DD-RSH-CAM predicts that F on C's site in C [Fd-3m] (remark: this charge state isn't settled) has a distance from the F atom to its nearest neighbour, C (charge +2) of 1.42 Å, a displacement of the F atom from the lattice site (charge +2) of 0.31 Å, a distance from the F atom to its nearest neighbour, C (charge -2) of 1.28 Å and a displacement of the F atom from the lattice site (charge -2) of 0.53 Å.